Relaxed structures from a DFT study of these cases:
- an O vacancy with added H near the interface of orthorhombic Hf0.5Zr0.5O2(100) on amorphous SiO2
- an O vacancy near the interface of orthorhombic Hf0.5Zr0.5O2(100) on amorphous SiO2

They can include metastable forms and reference structures, such as a clean host or a free molecule. Learned potentials proposed many of the starting structures, and made any amorphous part.

A periodic cell (HHf25O173Si37Zr25, charge +3), relaxed in r2SCAN:
261
Lattice="11.3069 0 0 0.0483 11.343 0 0 0 25.8547" pbc="T T T"
O 11.166 10.266 0.037
O 2.856 5.987 0.137
O 6.731 1.027 0.161
O 4.935 7.63 0.187
O 7.253 8.803 0.247
O 9.297 1.841 0.292
O 0.32 6.74 0.311
O 4.853 4.056 0.435
O 2.432 10.89 0.361
Zr 2.433 1.813 0.92
Zr 9.121 4.076 0.92
Hf 1.08 4.933 0.9
Hf 3.532 9.242 0.976
Zr 4.635 5.821 1.234
Zr 11.285 8.579 1.152
Zr 6.828 10.65 1.257
Hf 10.466 0.58 1.433
Hf 5.93 2.729 1.356
Hf 8.228 7.353 1.372
O 4.261 1.542 1.782
O 10.927 3.645 1.831
O 6.587 6.141 1.847
O 8.799 10.695 1.763
O 1.848 8.414 1.88
O 7.71 3.276 2.443
O 5.323 10.06 2.415
O 0.937 1.054 2.483
O 2.05 3.371 2.456
O 9.917 7.886 2.542
O 8.909 5.562 2.565
O 4.16 7.879 2.606
O 3.262 5.549 2.668
O 11.047 10.194 2.693
O 6.516 0.975 2.751
O 0.728 6.078 2.936
O 7.483 8.626 2.958
O 9.799 1.573 3.142
O 5.315 3.917 3.056
O 3.005 10.7 3.068
Zr 4.593 0.489 3.571
Zr 0.293 2.81 3.602
Zr 7.062 5.053 3.615
Zr 2.426 7.288 3.572
Zr 9.271 9.65 3.681
Hf 5.626 8.529 3.903
Hf 7.964 1.776 4.017
Hf 3.445 4.027 4
Hf 10.322 6.251 3.978
Hf 1.257 10.859 3.979
O 3.488 1.923 4.499
O 10.358 4.188 4.532
O 5.814 6.483 4.45
O 1.245 8.761 4.503
O 8.1 11.053 4.575
O 9.588 8.037 5.038
O 5.037 10.299 5.04
O 0.523 1.252 5.086
O 7.321 3.503 5.095
O 2.768 5.769 5.122
O 8.477 5.76 5.166
O 3.933 8.059 5.237
O 6.15 1.266 5.324
O 1.702 3.505 5.255
O 10.668 10.353 5.29
O 6.959 8.771 5.631
O 4.679 4.184 5.748
O 0.188 6.464 5.731
O 9.168 1.949 5.82
O 2.441 11.033 5.78
Zr 6.745 10.815 6.138
Zr 4.574 6.313 6.243
Zr 0.109 8.587 6.227
Zr 2.371 1.763 6.309
Zr 9.145 4.038 6.265
Hf 8.122 7.335 6.491
Hf 10.446 0.605 6.609
Hf 1.407 5.081 6.64
Hf 3.638 9.642 6.623
Hf 5.879 2.861 6.669
O 6.442 6.131 7.053
O 1.948 8.515 7.144
O 10.973 3.904 7.209
O 4.221 1.654 7.255
O 8.589 10.874 7.337
O 9.9 7.907 7.62
O 0.843 1.107 7.667
O 3.186 5.625 7.71
O 5.443 10.207 7.716
H 8.054 0.281 7.774
O 7.656 3.438 7.776
O 8.825 5.654 7.787
O 4.322 7.953 7.832
O 11.025 10.166 7.805
O 6.681 1.094 8.032
O 2.045 3.34 7.96
O 7.513 8.382 8.218
O 0.814 6.217 8.344
O 3.091 10.772 8.446
O 9.716 1.62 8.536
O 5.291 3.909 8.462
Zr 6.971 5.263 8.877
Zr 2.544 7.416 8.882
Zr 9.245 9.428 8.862
Zr 4.847 0.586 9.041
Zr 0.208 2.84 8.976
Hf 10.297 6.277 9.136
Hf 1.215 10.802 9.145
Hf 5.714 8.693 9.238
Hf 7.926 2.149 9.418
Hf 3.469 4.021 9.358
O 1.196 8.772 9.647
O 5.735 6.637 9.655
O 10.286 4.297 9.814
O 3.645 1.943 10.043
O 0.585 1.172 10.196
O 9.779 8.011 10.181
O 2.772 5.803 10.274
O 10.527 10.391 10.331
O 8.446 5.987 10.363
O 5.194 10.371 10.425
O 7.291 3.783 10.495
O 3.901 8.183 10.471
O 7.528 9.295 10.509
O 6.416 1.301 10.606
O 1.634 3.513 10.623
O 0.069 6.495 11.027
O 4.703 4.319 11.101
O 9.203 2.243 11.156
O 2.216 10.847 11.151
Zr 4.462 6.43 11.446
Zr 2.238 1.574 11.541
Zr 0.188 8.651 11.451
Zr 9.083 4.339 11.55
Hf 10.248 0.518 11.691
Hf 8.318 7.651 11.662
Hf 1.318 5.27 11.9
Zr 6.703 10.793 11.934
O 6.448 6.681 12.053
Hf 5.935 3.091 12.208
O 1.874 8.223 12.271
O 8.53 11.268 12.261
Hf 3.338 9.568 12.371
O 10.912 4.026 12.524
O 0.416 1.549 12.714
O 9.851 8.292 12.814
O 3.084 5.879 12.881
O 8.826 5.967 12.941
O 3.489 1.061 13.004
O 10.995 10.39 12.973
O 4.601 7.903 13.119
O 7.16 8.812 13.073
O 6.092 1.285 13.179
O 1.956 3.403 13.302
O 7.387 4.054 13.259
O 5.104 10.443 13.294
Si 6.15 7.599 13.42
Si 0.355 2.964 13.482
O 4.585 3.473 13.648
O 0.854 5.905 13.788
Si 4.775 0.6 13.896
Si 10.319 9.325 14.02
Si 7.848 5.411 14.138
O 2.596 9.947 14.156
Si 2.32 6.2 14.367
Si 3.205 3.596 14.458
O 6.678 6.522 14.528
O 0.274 8.697 14.78
O 11.037 2.782 14.897
O 9.142 9.603 15.087
O 2.95 4.983 15.229
O 2.565 7.542 15.193
Si 1.822 8.987 15.196
O 4.743 0.767 15.5
O 2.84 2.42 15.505
O 8.66 5.117 15.478
O 0.325 0.349 15.955
Si 11.037 1.825 16.211
Si 4.053 1.917 16.459
O 9.525 7.416 16.465
O 9.476 1.654 16.57
O 4.997 3.242 16.599
Si 9.168 8.993 16.631
O 1.719 9.603 16.693
Si 9.402 5.833 16.76
O 10.785 5.042 17.042
Si 0.499 10.569 17.15
O 0.537 2.666 17.322
O 7.46 3.125 17.328
O 7.735 9.174 17.4
O 10.391 9.775 17.357
Si 6.013 3.633 17.807
O 3.612 1.456 17.939
Si 8.672 2.22 17.857
Si 11.073 3.846 18.126
O 8.613 5.612 18.126
O 6.075 5.207 18.198
O 0.765 0.046 18.501
O 8.079 0.963 18.657
O 9.717 3.137 18.701
Si 7.047 8.946 18.893
Si 7.328 5.852 19.046
O 5.547 2.765 19.086
O 5.434 9.074 19.168
O 0.686 4.354 19.318
O 7.319 7.425 19.322
Si 4.235 1.875 19.402
O 1.286 6.924 19.679
O 7.769 9.994 19.881
Si 8.428 0.093 19.97
O 0.542 9.392 20.043
Si 0.291 10.97 19.979
O 10.048 11.269 20.124
O 4.697 0.545 20.163
O 3.28 2.678 20.448
O 7.478 5.08 20.45
Si 1.165 5.459 20.36
O 3.067 8.767 20.432
Si 1.535 8.26 20.565
Si 4.676 8.805 20.601
O 2.619 5.127 20.955
O 0.999 0.445 21.129
O 7.936 0.922 21.239
O 5.077 4.394 21.217
O 5.175 7.437 21.324
Si 3.567 3.942 21.453
O 0.152 5.536 21.629
Si 4.691 0.152 21.739
Si 6.582 4.627 21.714
O 5.087 9.93 21.701
O 1.047 7.955 22.093
O 7.2 3.268 22.305
O 3.262 0.381 22.405
Si 7.217 1.669 22.433
Si 1.693 0.639 22.552
O 5.732 1.055 22.586
Si 0.425 6.624 22.797
O 6.496 5.78 22.854
Si 5.454 7.021 22.862
O 3.388 3.698 23.057
O 1.411 2.118 23.159
O 4.074 6.679 23.633
O 10.378 6.753 23.669
O 6.163 8.224 23.716
O 1.199 10.913 23.666
O 8.094 1.379 23.777
O 1.578 6.185 23.839
Si 2.526 2.837 24.116
Si 2.8 6.91 24.62
O 3.327 1.721 24.968
O 2.62 8.438 25.149
Si 10.177 6.411 25.244
Si 5.883 8.659 25.218
Si 1.12 11.088 25.245
Si 7.925 1.864 25.273
O 1.876 3.554 25.486
O 10.679 4.754 25.505
O 5.204 10.078 25.632
O 7.429 3.365 25.66
O 0.592 1.211 25.804
O 8.636 5.859 25.805
O 9.671 7.959 25.846

A periodic cell (HHf25O173Si37Zr25, charge +3), relaxed in r2SCAN:
261
Lattice="11.3069 0 0 0.0483 11.343 0 0 0 25.8547" pbc="T T T"
O 2.84 5.994 0.135
O 6.732 1.024 0.192
O 4.918 7.641 0.182
O 7.241 8.805 0.234
O 9.294 1.856 0.281
O 0.301 6.729 0.289
O 4.833 4.046 0.444
O 2.425 10.899 0.353
Zr 2.432 1.819 0.901
Zr 9.101 4.07 0.915
Hf 1.066 4.927 0.878
Hf 3.525 9.261 0.994
Zr 11.286 8.578 1.108
Zr 4.627 5.824 1.223
Zr 6.83 10.636 1.26
Hf 10.465 0.586 1.409
Hf 5.908 2.718 1.373
Hf 8.219 7.352 1.357
O 8.803 10.7 1.729
O 4.246 1.519 1.767
O 10.915 3.642 1.809
O 6.572 6.151 1.847
O 1.838 8.395 1.861
O 7.702 3.262 2.442
O 2.042 3.374 2.441
O 5.312 10.036 2.388
O 0.94 1.055 2.459
O 9.922 7.88 2.51
O 8.891 5.564 2.563
O 4.154 7.87 2.606
O 11.056 10.188 2.647
O 3.263 5.542 2.66
O 6.466 0.977 2.804
O 0.722 6.066 2.919
O 7.487 8.638 2.932
O 2.995 10.657 3.009
O 9.793 1.569 3.119
O 5.313 3.921 3.056
Zr 4.555 0.435 3.57
Zr 0.277 2.821 3.575
Zr 7.056 5.045 3.618
Zr 2.418 7.276 3.553
Zr 9.288 9.648 3.648
Hf 5.639 8.524 3.887
Hf 1.244 10.85 3.945
Hf 7.956 1.762 4.029
Hf 3.452 4.034 3.998
Hf 10.315 6.258 3.955
O 3.526 1.938 4.475
O 10.349 4.208 4.506
O 5.812 6.464 4.461
O 1.258 8.755 4.479
O 8.113 11.03 4.508
O 0.535 1.252 5.043
O 9.586 8.046 5.021
O 5.091 10.282 5.003
O 7.304 3.508 5.088
O 2.776 5.777 5.122
O 1.69 3.527 5.234
O 8.477 5.78 5.194
O 3.947 8.046 5.224
O 10.722 10.35 5.242
O 6.3 1.215 5.524
O 6.964 8.714 5.614
O 0.192 6.481 5.701
O 2.487 11.046 5.711
O 9.223 1.997 5.754
O 4.681 4.195 5.761
Zr 2.33 1.782 6.245
Zr 9.142 4.049 6.247
Zr 4.594 6.306 6.24
Zr 0.104 8.582 6.199
Zr 6.917 10.711 6.219
Hf 8.154 7.35 6.536
Hf 3.673 9.633 6.539
Hf 10.43 0.611 6.561
Hf 1.402 5.124 6.629
Hf 5.868 2.833 6.708
O 6.45 6.193 7.119
O 1.95 8.502 7.097
O 4.128 1.694 7.213
O 10.986 3.98 7.187
O 8.703 10.88 7.171
O 0.881 1.107 7.65
O 9.906 7.923 7.61
O 7.671 3.419 7.741
O 3.164 5.671 7.726
O 5.409 10.274 7.668
O 8.786 5.67 7.837
O 4.332 7.984 7.829
O 11.069 10.188 7.796
O 2.054 3.389 7.956
O 7.513 8.602 8.224
O 6.393 1.353 8.37
O 9.849 1.764 8.375
O 5.25 4.01 8.449
O 0.776 6.252 8.351
O 3.042 10.699 8.406
Zr 2.531 7.482 8.839
Zr 9.263 9.654 8.768
Zr 4.613 0.567 8.939
Zr 0.245 2.896 8.922
Zr 6.901 5.216 8.895
Hf 10.244 6.344 9.131
Hf 5.713 8.765 9.241
Hf 1.186 10.826 9.156
Hf 8.091 1.999 9.263
Hf 3.445 4.125 9.352
O 5.724 6.664 9.692
O 1.182 8.777 9.654
O 8.195 11.284 9.734
O 10.277 4.29 9.822
O 3.696 2.021 10.087
O 0.576 1.215 10.204
O 9.596 8.076 10.18
O 2.731 5.909 10.29
O 8.388 5.853 10.415
O 10.658 10.372 10.37
O 5.389 10.633 10.427
O 7.229 3.509 10.541
O 3.927 8.336 10.494
O 1.654 3.572 10.628
H 8.312 11.203 10.722
O 7.087 8.821 10.824
O 11.29 6.522 11.029
O 9.242 2.145 11.142
O 4.666 4.434 11.103
O 2.284 10.912 11.132
Zr 4.434 6.552 11.436
Zr 0.106 8.622 11.429
Zr 2.238 1.634 11.518
Zr 9.074 4.206 11.524
Hf 10.283 0.483 11.723
Hf 8.303 7.452 11.738
Hf 1.287 5.315 11.888
Zr 6.683 10.367 12.113
O 6.38 6.457 12.219
O 8.474 11.129 12.233
Hf 5.869 3.348 12.323
O 1.826 8.272 12.271
Hf 3.248 9.622 12.445
O 10.903 4.01 12.507
O 5.959 1.357 12.742
O 0.417 1.537 12.73
O 9.822 8.24 12.849
O 3.051 5.919 12.893
O 3.389 1.079 13.046
O 8.827 5.847 13.003
O 10.942 10.361 13.014
O 4.625 7.928 13.154
O 1.923 3.428 13.327
O 7.175 8.627 13.313
O 7.408 3.961 13.433
O 5.07 10.489 13.382
Si 0.335 2.96 13.481
Si 6.116 7.427 13.552
O 4.518 3.547 13.736
Si 4.789 0.73 13.761
O 0.8 5.953 13.762
Si 10.281 9.276 14.05
O 2.511 9.983 14.212
Si 7.89 5.329 14.253
Si 2.262 6.236 14.36
Si 3.116 3.635 14.52
O 6.665 6.379 14.675
O 0.233 8.673 14.83
O 11.013 2.785 14.894
O 9.111 9.591 15.115
O 2.542 7.567 15.196
Si 1.77 8.993 15.248
O 4.928 0.996 15.35
O 2.83 5.02 15.268
O 2.853 2.439 15.56
O 8.744 5.103 15.574
O 0.313 0.349 15.955
Si 11.029 1.827 16.21
Si 4.158 1.996 16.424
O 9.535 7.432 16.526
O 9.468 1.659 16.568
O 5.016 3.369 16.625
Si 9.144 9.003 16.668
O 1.675 9.597 16.745
Si 9.458 5.853 16.848
O 10.852 5.081 17.115
Si 0.466 10.591 17.173
O 0.545 2.669 17.304
O 7.485 3.169 17.321
O 7.71 9.172 17.431
O 10.351 9.814 17.381
Si 6.056 3.703 17.832
O 3.764 1.435 17.883
Si 8.677 2.238 17.856
Si 11.107 3.836 18.149
O 8.682 5.635 18.223
O 6.139 5.264 18.254
O 0.724 0.087 18.511
O 8.075 0.985 18.652
O 9.738 3.135 18.7
Si 7.027 8.953 18.927
O 5.612 2.799 19.09
Si 7.386 5.886 19.128
O 5.407 9.022 19.165
Si 4.312 1.881 19.374
O 0.725 4.285 19.357
O 7.377 7.46 19.401
O 1.243 6.89 19.667
O 7.683 10.053 19.902
Si 8.4 0.121 19.975
O 0.543 9.389 19.994
Si 0.26 10.964 19.98
O 4.765 0.555 20.144
O 10.009 11.218 20.127
O 3.324 2.687 20.389
Si 1.173 5.431 20.371
O 3.04 8.711 20.417
O 7.516 5.098 20.524
Si 1.499 8.235 20.541
Si 4.644 8.769 20.598
O 2.643 5.133 20.943
O 0.955 0.44 21.132
O 7.955 0.992 21.231
O 5.097 4.404 21.207
O 5.165 7.416 21.33
Si 3.588 3.938 21.424
O 0.164 5.497 21.64
Si 4.692 0.145 21.716
O 5.032 9.913 21.683
Si 6.584 4.633 21.759
O 0.988 7.949 22.063
O 3.253 0.424 22.336
O 7.169 3.269 22.366
Si 1.685 0.651 22.534
Si 7.21 1.668 22.452
O 5.742 1.011 22.587
Si 0.403 6.613 22.789
O 6.472 5.782 22.899
Si 5.434 7.024 22.877
O 3.397 3.678 23.023
O 1.397 2.128 23.136
O 4.051 6.692 23.639
O 10.35 6.73 23.65
O 1.227 10.915 23.649
O 6.14 8.242 23.709
O 8.079 1.354 23.793
O 1.563 6.207 23.833
Si 2.522 2.838 24.092
Si 2.778 6.929 24.627
O 3.317 1.718 24.94
Si 10.155 6.398 25.228
O 2.595 8.455 25.152
Si 5.864 8.672 25.213
Si 1.124 11.092 25.227
Si 7.911 1.862 25.283
O 1.874 3.563 25.456
O 10.658 4.743 25.489
O 5.194 10.092 25.627
O 7.406 3.361 25.66
O 0.589 1.216 25.779
O 8.616 5.852 25.797
O 9.655 7.952 25.82
O 11.162 10.268 25.852

A periodic cell (HHf25O173Si37Zr25, charge +2, net moment 1 μB), relaxed in r2SCAN:
261
Lattice="11.3069 0 0 0.0483 11.343 0 0 0 25.8547" pbc="T T T"
O 11.177 10.256 0.036
O 2.87 5.985 0.135
O 6.731 1.034 0.167
O 4.944 7.628 0.203
O 9.3 1.847 0.286
O 0.337 6.748 0.309
O 7.26 8.811 0.252
O 4.858 4.066 0.424
O 2.439 10.891 0.371
Zr 2.429 1.81 0.942
Zr 9.12 4.083 0.931
Hf 1.091 4.943 0.928
Hf 3.545 9.252 1.013
Zr 11.288 8.578 1.169
Zr 4.638 5.817 1.259
Zr 6.829 10.658 1.27
Hf 10.464 0.579 1.434
Hf 5.916 2.735 1.363
Hf 8.228 7.359 1.381
O 4.255 1.548 1.792
O 10.925 3.65 1.83
O 6.592 6.148 1.846
O 8.797 10.702 1.753
O 1.856 8.415 1.878
O 7.698 3.28 2.439
O 5.32 10.058 2.417
O 0.935 1.05 2.478
O 2.039 3.367 2.458
O 9.912 7.888 2.545
O 8.905 5.567 2.57
O 4.166 7.882 2.632
O 3.224 5.549 2.653
O 11.04 10.196 2.693
O 6.495 0.984 2.761
O 0.714 6.089 2.934
O 5.299 3.96 3.034
O 7.483 8.633 2.965
O 9.791 1.578 3.127
O 3.006 10.694 3.067
Zr 4.595 0.472 3.612
Zr 0.272 2.806 3.611
Zr 7.063 5.066 3.625
Zr 2.425 7.299 3.59
Zr 9.267 9.657 3.702
Hf 5.641 8.557 3.94
Hf 7.956 1.775 4.022
Hf 3.433 4.034 4
Hf 10.314 6.261 3.989
Hf 1.248 10.851 3.989
O 3.496 1.938 4.493
O 10.342 4.194 4.524
O 5.819 6.492 4.458
O 1.24 8.756 4.506
O 8.098 11.059 4.553
O 9.582 8.043 5.038
O 0.51 1.245 5.075
O 7.303 3.513 5.079
O 2.763 5.773 5.116
O 5.064 10.305 5.055
O 1.684 3.515 5.243
O 8.471 5.776 5.184
O 3.937 8.054 5.247
O 10.693 10.345 5.291
O 6.187 1.257 5.364
O 4.674 4.194 5.736
O 0.18 6.472 5.729
O 6.962 8.775 5.665
O 9.168 1.959 5.794
O 2.454 11.039 5.761
Zr 4.585 6.3 6.244
Zr 2.322 1.766 6.29
Zr 9.124 4.036 6.269
Zr 0.08 8.594 6.262
Zr 6.861 10.846 6.268
Hf 8.127 7.361 6.524
Hf 10.369 0.575 6.641
Hf 1.39 5.096 6.634
Hf 3.654 9.644 6.596
Hf 5.864 2.841 6.668
O 6.439 6.14 7.073
O 1.944 8.513 7.132
O 4.159 1.669 7.236
O 10.966 3.936 7.192
O 8.651 10.787 7.253
O 9.868 7.927 7.623
O 0.831 1.1 7.662
O 7.641 3.389 7.746
O 3.169 5.627 7.704
O 5.419 10.197 7.709
O 8.805 5.635 7.8
O 4.309 7.95 7.84
O 11.04 10.167 7.849
O 2.023 3.355 7.949
O 6.545 1.116 8.05
O 0.79 6.239 8.339
O 7.486 8.41 8.273
O 5.262 3.919 8.445
O 3.073 10.768 8.425
O 9.764 1.696 8.48
Zr 0.19 2.86 8.947
Zr 6.958 5.205 8.878
Zr 2.524 7.415 8.864
Zr 9.142 9.611 8.887
Zr 4.761 0.585 8.989
Hf 10.252 6.334 9.119
Hf 1.204 10.817 9.143
Hf 5.694 8.667 9.224
Hf 3.448 4.032 9.336
Hf 7.935 1.971 9.357
O 5.713 6.607 9.652
O 1.223 8.783 9.655
O 10.293 4.311 9.82
O 3.593 1.953 10.013
O 0.551 1.18 10.21
O 9.726 8.051 10.168
O 2.759 5.804 10.269
O 7.307 3.691 10.448
O 8.418 5.973 10.359
O 5.169 10.364 10.39
O 10.569 10.37 10.377
O 3.888 8.174 10.499
O 1.623 3.524 10.628
O 7.493 9.299 10.613
O 6.31 1.328 10.704
O 0.049 6.512 11.006
O 4.704 4.306 11.084
O 2.249 10.871 11.148
O 9.173 2.176 11.178
Zr 4.47 6.405 11.44
Zr 0.156 8.632 11.411
Zr 2.232 1.594 11.531
Zr 9.058 4.305 11.502
Hf 10.255 0.528 11.666
Hf 8.317 7.638 11.674
Zr 6.631 10.865 11.809
Hf 1.293 5.277 11.878
O 6.447 6.669 12.049
Hf 5.931 3.058 12.173
O 1.834 8.222 12.286
Hf 3.326 9.518 12.311
O 10.89 4.019 12.514
O 0.394 1.542 12.707
O 8.523 11.309 12.652
O 9.871 8.259 12.838
O 3.063 5.873 12.864
O 8.823 5.934 12.921
O 3.502 1.126 12.996
O 10.981 10.394 12.978
O 4.605 7.884 13.127
O 7.183 8.774 13.143
O 6.114 1.289 13.242
O 7.392 4.013 13.232
O 5.089 10.47 13.173
O 1.939 3.396 13.295
Si 6.155 7.572 13.429
Si 0.339 2.965 13.469
O 4.585 3.49 13.634
H 8.527 11.095 13.601
O 0.839 5.9 13.784
Si 4.766 0.6 13.871
Si 10.37 9.294 14.015
Si 7.844 5.37 14.108
O 2.646 9.934 14.14
Si 3.204 3.59 14.434
Si 2.311 6.19 14.351
O 6.659 6.456 14.519
O 0.31 8.7 14.807
O 11.034 2.771 14.893
O 9.185 9.641 15.074
O 2.937 4.971 15.216
O 2.579 7.525 15.19
Si 1.872 8.986 15.185
O 4.71 0.714 15.485
O 2.842 2.416 15.492
O 8.671 5.097 15.452
O 0.35 0.352 15.958
Si 11.055 1.825 16.21
Si 4.051 1.891 16.435
O 9.516 7.42 16.426
O 9.495 1.634 16.582
O 5.019 3.201 16.571
Si 9.192 9.002 16.617
Si 9.401 5.832 16.723
O 1.767 9.614 16.684
O 10.789 5.055 17.029
Si 0.536 10.564 17.142
O 0.545 2.679 17.319
O 7.473 3.114 17.32
O 10.429 9.76 17.347
O 7.76 9.198 17.387
Si 6.018 3.615 17.782
O 3.611 1.452 17.926
Si 8.686 2.218 17.858
Si 11.079 3.864 18.115
O 8.609 5.616 18.09
O 6.073 5.193 18.162
O 0.79 0.043 18.497
O 8.087 0.972 18.672
O 9.726 3.15 18.692
Si 7.06 8.954 18.877
Si 7.321 5.848 19.008
O 5.547 2.763 19.069
O 5.45 9.092 19.167
O 0.685 4.377 19.31
O 7.313 7.423 19.276
Si 4.233 1.874 19.388
O 1.315 6.933 19.684
O 7.794 9.986 19.874
Si 8.445 0.09 19.975
O 0.562 9.396 20.039
Si 0.313 10.974 19.976
O 4.695 0.545 20.149
O 10.067 11.271 20.106
O 3.284 2.677 20.439
O 7.469 5.089 20.418
Si 1.177 5.468 20.363
O 3.088 8.78 20.441
Si 1.556 8.269 20.574
Si 4.698 8.82 20.606
O 2.629 5.12 20.951
O 1.006 0.448 21.135
O 5.083 4.381 21.219
O 7.955 0.898 21.256
O 5.199 7.454 21.327
Si 3.572 3.933 21.458
O 0.166 5.551 21.63
Si 4.697 0.168 21.731
Si 6.592 4.632 21.696
O 5.114 9.949 21.699
O 1.054 7.968 22.094
O 7.236 3.275 22.266
O 3.268 0.384 22.396
Si 7.23 1.679 22.43
Si 1.699 0.642 22.563
O 5.732 1.091 22.561
O 6.512 5.785 22.834
Si 0.44 6.634 22.807
Si 5.469 7.026 22.869
O 3.388 3.69 23.058
O 1.414 2.122 23.16
O 4.089 6.678 23.629
O 10.392 6.757 23.675
O 6.173 8.224 23.729
O 1.214 10.912 23.671
O 8.085 1.39 23.782
O 1.602 6.199 23.833
Si 2.526 2.838 24.133
Si 2.82 6.919 24.632
O 3.325 1.717 24.972
O 2.647 8.447 25.151
Si 5.885 8.66 25.235
Si 7.922 1.874 25.283
Si 10.188 6.415 25.255
Si 1.13 11.083 25.256
O 1.877 3.558 25.496
O 10.687 4.763 25.516
O 5.208 10.081 25.638
O 7.428 3.374 25.658
O 0.593 1.206 25.799
O 8.642 5.865 25.807
O 9.679 7.96 25.851
